Computed values

formula; system; method; remark; core-level N 1s binding energy (from the vacuum level of the adsorbate-free surface, calibrated to one measured line) [eV]; core-level N 1s binding-energy shift (relative to the substrate's own line) [eV]; initial-state part of the N 1s shift (relative to the substrate's own line) [eV]; final-state (screening) part of the N 1s shift (relative to the substrate's own line) [eV]
pristine (10-10) facet of β-phase Si3N4; "surface N atom (bonded to 2 Si, and to Zr of the adsorbate; level with the adsorbate-free surface's top heavy atom; one of 2 alike) beside reacted ZrCl4 (split into Cl2Zr (on N and Si) and 2 × Cl (on Si)), coverage 0.76 per nm²"; r2SCAN ΔSCF on r2SCAN+rVV10 geometries; "its lab check passed, but had no case like this; other products may be lower"; 403.14; -0.37; -0.02; -0.35